At the transition-state theory on HSE06-D3(BJ)//r2SCAN+rVV10 level, the reaction O-Si(NCO)3* + H2O → O-Si(NCO)2(OH)* + HNCO (co-reactant's ligand exchange; following O-H* + Si(NCO)4 → O-Si(NCO)3* + HNCO; the grafted Si is bonded to one O of the surface) on a-SiO2 surface with an areal OH density of 4.1 × 10¹⁴ cm⁻² (calculated in a cell of 1.45 square nanometers) (remark: r2SCAN+rVV10 missed its lab check on barriers; a higher saddle may lie on the way; one patch of a glass that a learned potential made) shows a log10(k_f/s⁻¹) at 300 °C starting from the adsorbed pre-reaction complex of 4.0 and a log10(k_f/s⁻¹) at 400 °C starting from the adsorbed pre-reaction complex of 4.9.

According to HSE06 ΔSCF, an In atom (bonded to 5 O at 2.08 to 2.31 Å and 1 S at 2.69 Å; bonded to the added S; 1.1 Å into the amorphous HfO2 from the interface) at an O vacancy with added S (charge +2; 2.6 Å into the amorphous HfO2 from the interface) in a stack of bilayer of a-HfO2 on top of a-In2O3 (remark: atoms' shifts narrowly missed their lab check; one small model of the interface; includes a wider rearrangement of the stack; includes this model's interface dipole) has a ΔBE(In 3d) vs. the interior mean of defect-free amorphous In2O3 of 0.09 eV.